Simulation summary

Crystal, Space group, Functional, Remark, net magnetic moment μ [Bohr magnetons per atom]
GaZr3Te3, P21/m, PBEsol, -, 0.0
Cu3 In1 Te4, I4̄2m, r²SCAN+rVV10, -, 0.0
Ba1 In1 Pb1, P6₃/mmc, r²SCAN+rVV10, -, 0.0
Ba1 Bi2 Zn1, I4/mmm, r²SCAN+rVV10, -, 0.0
Mg1 O6 Ti1 Tm2, P2₁/c, r2SCAN, 4f moments left out, 0.0
Li5 O4 Sc1, Pbca, r2SCAN, -, 0.0
Pr2Au5Zn5, Pmmm, r²SCAN+rVV10, 4f moments left out, 0.0
silver thioarsenate, Pmn2₁, r2SCAN, -, 0.0
La31 Sc1, Pm3̄m, r2SCAN, -, 0.0
Pd2 Si2 Y1, I4/mmm, PBEsol, -, 0.0
As1 Mg1 P1 Sn1, I2₁2₁2₁, r²SCAN+rVV10, -, 0.0
magnesium tetraboride, Pnma, HSE06, -, 0.0
B3 C2 Y2, Cmmm, LDA, -, 0.0
Bi1 O4 Sc1, P2/c, HSEsol, -, 0.0
Nb1 Si2 Ti2, P4/mbm, r²SCAN+rVV10, -, 0.0
CaAgBi2, I4/mmm, r2SCAN, -, 0.0